When an O atom (bonded to 1 Ga and 2 Zn; 3.07 Å from the defect) at an O vacancy (charge +2; the missing O was bonded to 2 Ga and 1 Zn; nearest metals Zn at 2.8 Å, Ga at 3.0 Å, Ga at 3.1 Å, Ga at 3.1 Å and Zn at 3.1 Å) in amorphous InGaZnO4 with a low mass density of 5.24 g cm⁻³ is calculated with HSE06 on r²SCAN geometries (remark: such values missed their lab check; a learned potential made the glass; includes a lasting rearrangement of the glass; the sign means little, as η is near 1), the electric quadrupole coupling constant C_Q of the O-17 nucleus is 5.45 MHz.